- CeU<sub>4</sub>O<sub>10</sub> (space group R-3m, No. 166): r2SCAN+U states at the Fermi level 0.43 per eV per atom
- Nb5MnRu10B4 (space group P4/m): r²SCAN states at the Fermi level 0.36 per eV per atom
- Au<sub>2</sub>InBi (space group Pmmn, No. 59): r²SCAN states at the Fermi level 0.35 per eV per atom
- Sc<sub>5</sub>Mg<sub>4</sub>Al (space group P4/mmm, No. 123): r²SCAN states at the Fermi level 0.80 per eV per atom
- TaMoPt<sub>6</sub> (space group Pmm2, No. 25): r²SCAN states at the Fermi level 0.51 per eV per atom
- Sc<sub>4</sub>GaC<sub>2</sub>Bi (space group P-6m2, No. 187): r²SCAN states at the Fermi level 0.25 per eV per atom
- Ru<sub>2</sub>RhPt (space group Pmma, No. 51): r²SCAN states at the Fermi level 1.06 per eV per atom
- Nb<sub>2</sub>Cu<sub>2</sub>GeSi (space group P4mm, No. 99): r²SCAN states at the Fermi level 0.17 per eV per atom
- La4AgN (space group Pmmn, No. 59): r²SCAN states at the Fermi level 0.98 per eV per atom
- Ba<sub>2</sub>Au<sub>4</sub>Zn<sub>3</sub>Sn (space group P-4m2, No. 115): r²SCAN states at the Fermi level 0.37 per eV per atom
- SrCa<sub>19</sub> (space group P4/mmm, No. 123): r²SCAN states at the Fermi level 1.24 per eV per atom
- V<sub>4</sub>Ga<sub>3</sub> (space group I4/mmm, No. 139): r²SCAN states at the Fermi level 0.76 per eV per atom
- YMg<sub>14</sub>Si (space group Amm2, No. 38): r²SCAN states at the Fermi level 0.39 per eV per atom
- Sc3Co (space group Pnma): r²SCAN states at the Fermi level 0.99 per eV per atom
- BaSrIn (space group I4mm, No. 107): r²SCAN states at the Fermi level 0.58 per eV per atom
- CaAs<sub>2</sub> (space group Cmcm, No. 63): r²SCAN states at the Fermi level 0.19 per eV per atom